At the r2SCAN meta-GGA level, K₅Li₃O₄ in #215 shows a formation enthalpy of -1.17 eV per atom.
At the GGA-PBEsol level, ZnIn₂O₄ in #63 shows a formation enthalpy of -1.44 eV per atom.
At the GGA-PBEsol level, Y2Au2Te in P-6m2 shows a formation enthalpy of -0.94 eV per atom.
According to PET-MAD-S 1.6 (machine-learned potential), InAl3As2SbP in Pm has a formation enthalpy of -0.44 eV per atom.
At the GGA-PBEsol level, Ti₄C₃N in #123 (remark: doubtful: two programs disagree under PBEsol) shows a formation enthalpy of -1.20 eV per atom.
At the PET-OMat-S (machine-learned potential) level, Pb₂Sn₂S₃Se in #6 shows a formation enthalpy of -0.49 eV per atom.
According to HSE06 hybrid DFT, Mo₃Cu in #10 (remark: doubtful: it includes the strain energy of another functional's geometry) has a formation enthalpy of 0.28 eV per atom.
At the DFT-LDA level, CaAgSb in #186 shows a formation enthalpy of -0.77 eV per atom.
According to BEEF-vdW, YGaTe₃ in #36 has a formation enthalpy of -0.86 eV per atom.
According to PET-OMat-S (machine-learned potential), BaSn₂Ge₂ in #139 has a formation enthalpy of -0.30 eV per atom.
According to HSE06 hybrid DFT, Na₂SnGeI₆ in #146 has a formation enthalpy of -0.88 eV per atom.
According to rVV10, FeGeO₃ in #51 has a formation enthalpy of -1.40 eV per atom.
At the GGA-PBEsol level, KCuS in #194 shows a formation enthalpy of -0.72 eV per atom.
According to PET-OMAD-S (machine-learned potential), KBr₂ in #12 has a formation enthalpy of -1.28 eV per atom.
At the r2SCAN meta-GGA level, Cd₂Mn₃SSe₄ in #160 (remark: not the ground state) shows a formation enthalpy of -0.86 eV per atom.
At the HSE06 hybrid DFT level, CaMgSb in #139 shows a formation enthalpy of -0.82 eV per atom.
At the MS0 level, CaMgTl₂ in #225 shows a formation enthalpy of -0.41 eV per atom.
According to LAK, ScZr₂Zn₆ in #191 (remark: doubtful: it includes the strain energy of another functional's geometry) has a formation enthalpy of -0.32 eV per atom.
At the DFT-LDA level, Cs₃RbAu₂P₂ in #6 shows a formation enthalpy of -0.51 eV per atom.
At the r2SCAN meta-GGA level, ScInGaAl₃P₆ in #143 shows a formation enthalpy of -0.67 eV per atom.
According to r2SCAN meta-GGA, Au₂In₂PdSb in #160 has a formation enthalpy of -0.18 eV per atom.
According to PBEsol+D3(BJ), Ag3In2GaO6 in C2/m (remark: doubtful: it includes the strain energy of another functional's geometry) has a formation enthalpy of -1.16 eV per atom.
At the PET-OMAD-S+D3(BJ) (machine-learned potential) level, Ag₂HgSnSe₂S₂ in #5 shows a formation enthalpy of -0.20 eV per atom.
At the optB88-vdW level, Zr₄PdHg in #123 shows a formation enthalpy of -0.34 eV per atom.